Be on a lattice site in C (carbon) in No. 227 (charge state -2) was studied in r²SCAN (remark: such values missed their lab check; one k-point can split like atoms by about 0.3 eV), where its initial-state contribution to the C 1s XPS binding-energy shift from the pristine crystal, averaged over 4 atoms 1.6 Å from the defect centre equals -4.34 eV and its initial-state contribution to the C 1s XPS binding-energy shift from the pristine crystal, averaged over 11 atoms 2.5 Å from the defect centre equals -1.85 eV.
Within r²SCAN, a complex of a Mg-for-Si substitution and a F interstitial in 4H-silicon carbide in No. 186 (4H polytype, -1 charge state, Si site with 4 C neighbors at 1.88–1.89 Å) (remark: such values missed their lab check) is found to have an initial-state contribution to the C 1s XPS binding-energy shift from the pristine crystal, averaged over 2 atoms 2.2 Å from the defect centre of -1.82 eV, an initial-state C 1s ΔBE referenced to the defect-free host (1 atom, distance to defect center 2.3 Å, algebraic minimum over 2 nonequivalent sites at that distance) of -1.66 eV, an initial-state ΔEB(C 1s) w.r.t. perfect crystal (one atom at r = 2.3 Å from defect center, higher-valued of 2 site types at this r) of 1.37 eV, a Si 2p binding energy shift relative to defect-free bulk in the initial-state approximation (single atom 2.9 Å from the defect centre) of -0.63 eV, an initial-state Si 2p core-level binding energy shift relative to the pristine crystal, averaged over 2 atoms at 3.1 Å from the defect center (lower value of 2 inequivalent site types at that distance) of -0.64 eV and an initial-state ΔEB(Si 2p) w.r.t. perfect crystal (one atom at r = 3.1 Å from defect center, higher-valued of 2 site types at this r) of -0.25 eV.